[DFT (r2SCAN)] H-segregated Mo(110)/TiN(001) coincidence interface, one solute atom per 0.84 nm², matched at 12:10 surface cells, rotated by 26.2°, TiN strained by -1.9% and -4.1% (remark: not checked against measurements; an idealized interface, with no sites tried inside the TiN; the fracture surfaces are metastable): surface segregation energy of an interstitial solute from bulk Mo onto the TiN fracture surface (< 0 when bound) = -0.45 eV
[DFT (r2SCAN)] bcc Mo Σ5 (001) twist grain boundary containing H, one solute atom per 0.99 nm² (remark: not checked against measurements): free-surface segregation energy, ΔE_seg^FS, relative to interstitial solute in bulk Mo, for the lowest-energy site on either fracture surface (negative = segregation favored) = -1.42 eV